Computed values

an O vacancy with added N near the interface of amorphous HfO2 on amorphous InGa3Zn2O8, 0.1 Å into the amorphous HfO2 from interface 2 | HISS (remark: one site in one model; a metastable level in HSE06; includes a wider rearrangement of the stack; the same calculation in HSE06 missed its lab check) | +3/+2 CTL referenced to the VBM of amorphous InGa3Zn2O8 2.45 eV | +2/+1 CTL referenced to the VBM of amorphous InGa3Zn2O8 2.57 eV
near-interfacial V_O in an amorphous Al2O3/InGa3Zn2O8 bilayer, both layers amorphous, 1.9 Å into the amorphous Al2O3 from interface 2, at a site bonded to 2 Al | HISS (remark: one site in one model; a metastable level in HSE06; not converged with the cell's size; the same calculation in HSE06 missed its lab check) | +1/0 CTL referenced to the VBM of amorphous InGa3Zn2O8 3.76 eV